First-principles data

When Al$_{2}$Te$_{2}$S in P1 is calculated with GGA-PBEsol (remark: doubtful), the hole mass (harmonic mean over directions) is 0.657 m_e.

When Ti3Pt3Ge2C in I-4m2 is calculated with mBJ, the hole mass (harmonic mean over directions) is 0.718 m_e.

We ran rev-vdW-DF2 on SrBa$_{3}$Si$_{2}$S$_{8}$ in C2 and found that its hole mass (harmonic mean over directions) is 1.245 m_e.

When Cs3Cd2Cl7 in I4/mmm is calculated with r²SCAN (remark: doubtful), the hole mass (harmonic mean over directions) is 1.119 m_e.

We ran GGA-PBEsol on RbAgH2I4 in I222 (remark: doubtful) and found that its hole mass (harmonic mean over directions) is 0.950 m_e.

We ran r²SCAN on Ag$_{2}$CaSe$_{2}$ in P$\bar{3}$m1 and found that its hole mass (harmonic mean over directions) is 0.629 m_e.

When AgK$_{3}$Rb$_{2}$O$_{2}$Te in Pmm2 is calculated with AM05 (remark: doubtful), the hole mass (harmonic mean over directions) is 1.990 m_e.

When ZnLiNaTe$_{2}$ in P3m1 is calculated with optB86b-vdW, the hole mass (harmonic mean over directions) is 0.373 m_e.

When BaHBrCl in Pm is calculated with N12 (remark: doubtful), the hole mass (harmonic mean over directions) is 1.161 m_e.

When Zn$_{7}$MgS$_{6}$Se$_{2}$ in P3m1 is calculated with r²SCAN, the hole mass (harmonic mean over directions) is 0.457 m_e.

We ran HLE17 on Zn$_{4}$P$_{2}$IBr in I$\bar{4}$ and found that its hole mass (harmonic mean over directions) is 0.876 m_e.

When caesium niobate in R3m is calculated with r²SCAN (remark: doubtful), the hole mass (harmonic mean over directions) is 2.383 m_e.

When PbSnZrBa$_{3}$O$_{9}$ in P3m1 is calculated with TASK (remark: doubtful), the hole mass (harmonic mean over directions) is 1.240 m_e.

When KCs$_{3}$H$_{3}$Br in Pmmm is calculated with GGA-PBEsol (remark: doubtful), the hole mass (harmonic mean over directions) is 1.670 m_e.

We ran r2SCAN+SOC on BeZn2HgTe4 in P-42m and found that its hole mass (harmonic mean over directions) is 0.182 m_e.

We ran r2SCAN+rVV10 on AuKO in I4/mmm and found that its hole mass (harmonic mean over directions) is 3.432 m_e.